formula	space group	theory	bulk modulus [GPa]
NbRu2Fe	P4/mmm	DFT-r2SCAN	233